{"formula": "NbV4Mn5", "sg": "P4/mmm", "xc": "r²SCAN", "volume [Å³ per atom]": 12}
{"formula": "Nb3WNi4Ge4", "sg": "Pm", "xc": "GGA-PBEsol", "volume [Å³ per atom]": 14}
{"formula": "HfZrNb2Sn2", "sg": "I4mm", "xc": "PET-OMat-S (machine-learned potential)", "volume [Å³ per atom]": 21}
{"formula": "RhNi2Al3", "sg": "P4/mmm", "xc": "r2SCAN+rVV10", "volume [Å³ per atom]": 12}
{"formula": "MgZnPb4Sn2Se4S4", "sg": "Pm", "xc": "GGA-PBEsol", "volume [Å³ per atom]": 25}
{"formula": "Rh2ZnIn5", "sg": "P4_2/m", "xc": "r2SCAN+rVV10", "volume [Å³ per atom]": 21}
{"formula": "Ga2SiSe", "sg": "I-42d", "xc": "GGA-PBEsol", "volume [Å³ per atom]": 23}
{"formula": "TiVWFe5Co4", "sg": "P1", "xc": "GGA-PBEsol", "volume [Å³ per atom]": 11}
{"formula": "CrRh5", "sg": "Cmmm", "xc": "SevenNet-l3i5 (machine-learned potential)", "volume [Å³ per atom]": 14}
{"formula": "Rb4ICl7", "sg": "Amm2", "xc": "GGA-PBEsol", "volume [Å³ per atom]": 37}
{"formula": "BaSr5S2Te2Se2", "sg": "Pm", "xc": "r²SCAN", "volume [Å³ per atom]": 33}
{"formula": "Zr4Co", "sg": "Ibam", "xc": "GGA-PBEsol", "volume [Å³ per atom]": 20}
{"formula": "Hf2Zr4Si3", "sg": "Amm2", "xc": "TM", "volume [Å³ per atom]": 19}
{"formula": "AgCu2AsSe4", "sg": "Fmm2", "xc": "HISS", "volume [Å³ per atom]": 23}
{"formula": "ScHf3N4", "sg": "Pm-3m", "xc": "GGA-PBEsol", "volume [Å³ per atom]": 11}
{"formula": "TaRu5Si4", "sg": "P4/mmm", "xc": "GGA-PBEsol", "volume [Å³ per atom]": 13}